At the HSE level, Ag replacing Ti in tetragonal strontium titanate (charge -1, spin 1, about C1 symmetry, nucleus: Ti with 6 O at 1.84 to 2.06 Å, 3.9 Å from the atom with the most spin, mean of 3 alike) (remark: hardly checked against measurements for such a metal; some of the distortion may be the host's own) shows a smallest-magnitude principal value of the ⁴⁷Ti hyperfine tensor of -4.62 MHz, a ⁴⁷Ti hyperfine matrix eigenvalue with the second-largest absolute value of -4.71 MHz, a principal titanium-47 hyperfine parameter of greatest magnitude of -7.53 MHz and an a_iso^core(⁴⁷Ti) of 0.52 MHz.

At the HSE level, interstitial H paired with Al replacing Ti in rutile titanium dioxide (charge +1, spin 1/2, about C1 symmetry, nucleus: Ti with 6 O at 1.83 to 2.16 Å, 2.14 Å from the atom with the most spin) shows a smallest-magnitude principal value of the ⁴⁷Ti hyperfine tensor of 2.70 MHz, a ⁴⁷Ti hyperfine matrix eigenvalue with the second-largest absolute value of 3.11 MHz, a principal titanium-47 hyperfine parameter of greatest magnitude of 3.46 MHz and an a_iso^core(⁴⁷Ti) of -0.81 MHz.

At the HSE level, Ti on Hf's site next to interstitial H in HfO2 (Pca21) (charge +2, spin 1/2, about C1 symmetry, nucleus: Ti with 7 O at 1.89 to 2.43 Å and 1 H at 2.33 Å, part of the defect, 2.07 Å from the atom with the most spin) (remark: transition-metal guests' couplings missed their lab check; much of the isotropic part may be the PAW potential's error; the electron may be partly the host's own; the orbital term is left out, and may be large) shows a smallest-magnitude principal value of the ⁴⁷Ti hyperfine tensor of 4.21 MHz, a ⁴⁷Ti hyperfine matrix eigenvalue with the second-largest absolute value of 4.69 MHz, a principal titanium-47 hyperfine parameter of greatest magnitude of 5.18 MHz and an a_iso^core(⁴⁷Ti) of -2.41 MHz.

According to HSE, a Mg-site vacancy paired with Ti replacing Mg in magnesium oxide (MgO) (charge -1, spin 1/2, about Cs symmetry, nucleus: Ti with 6 O at 1.95 to 2.17 Å, part of the defect and with the most spin) (remark: transition-metal guests' couplings missed their lab check; much of the isotropic part may be the PAW potential's error; the orbital term is left out, and may be large) has a smallest-magnitude principal value of the ⁴⁷Ti hyperfine tensor of 26.7 MHz, a ⁴⁷Ti hyperfine matrix eigenvalue with the second-largest absolute value of 26.8 MHz, a principal titanium-47 hyperfine parameter of greatest magnitude of 79.3 MHz and an a_iso^core(⁴⁷Ti) of 60.0 MHz.